Calculated properties

formula & case & method & remark & result \\
\hline
Cl/W(110) with 14.2 Cl atoms nm⁻² adsorbed on the originally clean surface & reaction Cl(g) → Cl(surface), 0.85 nm² cell & r2SCAN+rVV10 & this method missed its lab check; a rebuilt layer, which a real surface needn't reach & mean reaction energy between zero coverage and this coverage -3.48 eV \\
F-covered Ge(100) at 9.4 F atoms/nm², starting from the clean p(2×2) buckled-dimer surface & reaction F(g) → F(surface), 1.28 nm² cell & HSE06//r2SCAN+rVV10 & r2SCAN+rVV10 missed its lab check on metals; a rebuilt layer, which a real surface needn't reach & mean reaction energy between zero coverage and this coverage -4.27 eV \\
initially bare rutile SnO2(110), after replacing 2.3 O per nm² by 2 Cl each & reaction O(surface) + 2 HCl(g) → 2 Cl(surface) + H2O(g), 1.29 nm² cell & RPBE//r2SCAN+rVV10 & not checked against measurements; sensitive to the slab's thickness & mean reaction energy between zero coverage and this coverage -1.31 eV; mean ΔE_rxn from 1.6 nm⁻² up to this coverage -1.28 eV \\
restructured amorphous SiO₂ bearing OH groups, of which 4.1 per nm² have been replaced with fluorine & reaction OH(surface) + 1/2 F2(g) → F(surface) + 1/2 O2(g) + 1/2 H2(g), 1.45 nm² cell & rev-vdW-DF2//r2SCAN+rVV10 & not checked against measurements; a rebuilt layer, which a real surface needn't reach; one patch of a glass that a learned potential made & mean reaction energy between zero coverage and this coverage -0.58 eV \\
initially bare Si0.5Ge0.5(100), with buckled dimers (p(2×2)), after adsorbing 1.6 F per nm² & reaction F(g) → F(surface), 1.23 nm² cell & HSE06//r2SCAN+rVV10 & r2SCAN+rVV10 missed its lab check on metals; one random arrangement of the alloy & mean reaction energy between zero coverage and this coverage -5.28 eV \\
Cl/Al(110) with 4.4 Cl atoms nm⁻² adsorbed on the originally clean surface & reaction 1/2 Cl2(g) → Cl(surface), 0.90 nm² cell & rev-vdW-DF2//r2SCAN+rVV10 & r2SCAN+rVV10 missed its lab check & mean reaction energy between zero coverage and this coverage -2.31 eV; mean ΔE_rxn from 2.2 nm⁻² up to this coverage -2.26 eV \\
hydroxylated m-ZrO₂(-111) (4.5 bridging OH/nm²) after adsorption of 3.0 HF/nm² & reaction HF(g) → HF(surface, split or whole), 1.33 nm² cell & r2SCAN+rVV10 & not checked against measurements; a rebuilt layer, which a real surface needn't reach & mean reaction energy between zero coverage and this coverage -1.81 eV; mean ΔE_rxn from 1.5 nm⁻² up to this coverage -1.81 eV \\
H/Ru(0001) with 11.9 H atoms nm⁻² adsorbed on the originally clean surface & reaction H(g) → H(surface), 0.76 nm² cell & rev-vdW-DF2//r2SCAN+rVV10 & r2SCAN+rVV10 missed its lab check & mean reaction energy between zero coverage and this coverage -3.00 eV \\
initially bare bixbyite In2O3(111), after replacing 1.7 O per nm² by S & reaction O(surface) + 1/2 S2(g) → S(surface) + 1/2 O2(g), 1.78 nm² cell & HSE06//r2SCAN+rVV10 & not checked against measurements & mean reaction energy between zero coverage and this coverage 0.26 eV \\
S/Ni(111) with 4.8 S atoms nm⁻² adsorbed on the originally clean surface & reaction S(g) → S(surface), 0.62 nm² cell & RPBE//r2SCAN+rVV10 & r2SCAN+rVV10 missed its lab check; its electronic state is in doubt & mean reaction energy between zero coverage and this coverage -4.55 eV \\
surface obtained from bare a-InGaZnO₄ by exchanging 0.9 O per nm² for 2 Br apiece & reaction O(surface) + 2 HBr(g) → 2 Br(surface) + H2O(g), 1.16 nm² cell & r2SCAN+rVV10 & not checked against measurements; one patch of a glass that a learned potential made & mean reaction energy between zero coverage and this coverage -3.45 eV \\
initially bare Pt(110), after adsorbing 4.6 Cl per nm² & reaction 1/2 Cl2(g) → Cl(surface), 0.87 nm² cell & r2SCAN+rVV10 & this method missed its lab check; its electronic state is in doubt; r2SCAN+rVV10's magnetism here may be an artefact & mean reaction energy between zero coverage and this coverage -2.18 eV; mean ΔE_rxn from 2.3 nm⁻² up to this coverage -2.16 eV \\
initially bare Cu(110), after adsorbing 1.4 Cl per nm² & reaction HCl(g) → Cl(surface) + 1/2 H2(g), 0.72 nm² cell & r2SCAN+rVV10 & this method missed its lab check & mean reaction energy between zero coverage and this coverage -1.58 eV \\
initially bare anatase TiO2(101), after replacing 2.6 O per nm² by S & reaction O(surface) + H2S(g) → S(surface) + H2O(g), 1.16 nm² cell & RPBE//r2SCAN+rVV10 & not checked against measurements & mean reaction energy between zero coverage and this coverage 0.38 eV; mean ΔE_rxn from 1.7 nm⁻² up to this coverage 0.38 eV \\
H/Ir(111) with 11.8 H atoms nm⁻² adsorbed on the originally clean surface & reaction 1/2 H2(g) → H(surface), 0.76 nm² cell & rev-vdW-DF2//r2SCAN+rVV10 & r2SCAN+rVV10 missed its lab check & mean reaction energy between zero coverage and this coverage -0.40 eV; mean ΔE_rxn from 7.9 nm⁻² up to this coverage -0.29 eV \\
H/Mo(110) with 3.6 H atoms nm⁻² adsorbed on the originally clean surface & reaction H(g) → H(surface), 0.84 nm² cell & rev-vdW-DF2//r2SCAN+rVV10 & r2SCAN+rVV10 missed its lab check & mean reaction energy between zero coverage and this coverage -3.14 eV \\